RbB₂F₇ (No. 5); r²SCAN+rVV10; theoretical density: 2.91 g cm⁻³; ΔE vs. competing phases: 8 meV atom⁻¹; cohesive energy (E_coh): 5.13 eV atom⁻¹
LaF3 (P63/m); r²SCAN; theoretical density: 4.93 g cm⁻³; cohesive energy (E_coh): 6.10 eV atom⁻¹ [measured: LaF3 (P-3c1): density 5.936 g/cm³, cohesive energy 6.13 eV per atom (heats of formation)]
Sr3Pd2Bi2S (R-3m); r²SCAN; theoretical density: 6.62 g cm⁻³; ΔE vs. competing phases: 59 meV atom⁻¹; cohesive energy (E_coh): 3.82 eV atom⁻¹; density of states at the Fermi level: 0.49 per eV per atom
Pb₂B₂O₅ (No. 2); r²SCAN; theoretical density: 6.71 g cm⁻³; ΔE vs. competing phases: 29 meV atom⁻¹; cohesive energy (E_coh): 5.61 eV atom⁻¹
ThRh₂B₂ (No. 139); r²SCAN; theoretical density: 10.44 g cm⁻³; ΔE vs. competing phases: 136 meV atom⁻¹; cohesive energy (E_coh): 6.54 eV atom⁻¹; density of states at the Fermi level: 0.30 per eV per atom
As₂TeS₂ (No. 14); r²SCAN+rVV10; theoretical density: 4.38 g cm⁻³; ΔE vs. competing phases: 10 meV atom⁻¹; cohesive energy (E_coh): 3.08 eV atom⁻¹
Ra₃Pb₂Se₂ (No. 166); r²SCAN+rVV10; theoretical density: 7.53 g cm⁻³; ΔE vs. competing phases: 11 meV atom⁻¹; cohesive energy (E_coh): 3.89 eV atom⁻¹; density of states at the Fermi level: 0.03 per eV per atom
Nb2PdAl3 (P63/mmc); r²SCAN+rVV10; theoretical density: 6.66 g cm⁻³; ΔE vs. competing phases: -64 meV atom⁻¹; cohesive energy (E_coh): 5.51 eV atom⁻¹; density of states at the Fermi level: 0.23 per eV per atom
CsNaAc₂O₄ (No. 156); PBEsol; theoretical density: 7.08 g cm⁻³
Li3FeF6 (R3); PBE+U; theoretical density: 3.03 g cm⁻³
CsMnCrI₆ (No. 5); r²SCAN+U; theoretical density: 4.47 g cm⁻³; ΔE vs. competing phases: 139 meV atom⁻¹
KSrPdH₄ (No. 107); r²SCAN; theoretical density: 3.81 g cm⁻³; cohesive energy (E_coh): 2.66 eV atom⁻¹; density of states at the Fermi level: 0.282 per eV per atom
β-KBiSe₂; r²SCAN+rVV10; theoretical density: 5.62 g cm⁻³; ΔE vs. competing phases: -66 meV atom⁻¹; cohesive energy (E_coh): 3.15 eV atom⁻¹
TlC₂O₂ (No. 12); r²SCAN; theoretical density: 5.21 g cm⁻³; ΔE vs. competing phases: 281 meV atom⁻¹; cohesive energy (E_coh): 5.26 eV atom⁻¹
HoCuAl₂ (No. 63); PBEsol; theoretical density: 6.72 g cm⁻³; density of states at the Fermi level: 0.33 per eV per atom
BaMnAsF (No. 129); r²SCAN; theoretical density: 5.44 g cm⁻³; ΔE vs. competing phases: -36 meV atom⁻¹; cohesive energy (E_coh): 4.48 eV atom⁻¹
CsSiPTe (No. 5); r²SCAN+rVV10; theoretical density: 3.85 g cm⁻³; cohesive energy (E_coh): 3.46 eV atom⁻¹
RbTaB2O6 (Cm); r²SCAN; theoretical density: 4.49 g cm⁻³; ΔE vs. competing phases: -4 meV atom⁻¹; cohesive energy (E_coh): 6.59 eV atom⁻¹
Li2(BH4)Br (Pna21); r²SCAN; theoretical density: 1.83 g cm⁻³; ΔE vs. competing phases: 9 meV atom⁻¹; cohesive energy (E_coh): 3.21 eV atom⁻¹
Ba2PtIrN2 (P4/mmm); PBEsol; theoretical density: 9.13 g cm⁻³; density of states at the Fermi level: 0.30 per eV per atom
Sr₃Ta₂O₈ (No. 6); r²SCAN; theoretical density: 6.29 g cm⁻³; ΔE vs. competing phases: 98 meV atom⁻¹; cohesive energy (E_coh): 6.60 eV atom⁻¹
SnNbS₂ (No. 166); PBE; theoretical density: 5.31 g cm⁻³; ΔE vs. competing phases: 111 meV atom⁻¹; cohesive energy (E_coh): 4.86 eV atom⁻¹; density of states at the Fermi level: 0.46 per eV per atom [measured: SnNbS2 (P63/mmc): density 5.51 g/cm³ (X-ray density, X-ray powder diffraction)]
K2NiS2 (Immm); r²SCAN+rVV10; theoretical density: 3.01 g cm⁻³; ΔE vs. competing phases: -13 meV atom⁻¹; cohesive energy (E_coh): 3.62 eV atom⁻¹
ScAl3C3 (R3m); r²SCAN; theoretical density: 3.30 g cm⁻³; ΔE vs. competing phases: 26 meV atom⁻¹